clean GaN(10-10), reaction C3H8(g) → CH(CH3)2* + H* (dissociative adsorption; CH(CH3)2 goes to the Ga atom and H to the N atom) at two bonded surface atoms (bare Ga and bare N), 1.32 nm² cell by r2SCAN+rVV10 -> Bader charge on the reacting Ga atom in the transition state 1.64 e, Bader charge on the reacting N atom in the transition state -1.61 e, Bader charge on the reacting C atom in the transition state -0.36 e, Bader charge on the reacting H atom in the transition state 0.32 e
bare (010) surface of β-Ga2O3, ligand transfer O* + SO2Cl2 → O-SO2Cl* + Cl*, which hands Cl to a top Ga atom (originally bonded to 3 O), 1.37 nm^2 surface supercell by r2SCAN+rVV10 (remark: the surface is metastable, as it has a lower form) -> Bader charge on the reacting Ga atom in the transition state 1.88 e, Bader charge on the reacting O atom in the transition state -1.20 e, Bader charge on the reacting S atom in the transition state 2.88 e, Bader charge on the reacting Cl atom in the transition state -0.22 e